Simulation summary

Within HSE06, Li on Be's site in wurtzite BeTe (P63mc) is found to have a transition level above valence band (0/-1) of 0.12 eV and a transition level below conduction band (0/-1) of 2.80 eV.
A tellurium-on-zinc antisite (Te_Zn) in orthorhombic ordered Hg0.25Zn0.75Te (#31) (2a position with (x, y, z) = (0, 0.83, 0.5)) was studied in r²SCAN+rVV10 with HSE06 band edges, where its transition level above valence band (+2/+1) equals 0.16 eV, its transition level below conduction band (+2/+1) equals 1.49 eV, its transition level above valence band (+1/0) equals 0.35 eV, its transition level below conduction band (+1/0) equals 1.30 eV, its transition level above valence band (0/-2) equals 1.15 eV and its transition level below conduction band (0/-2) equals 0.49 eV.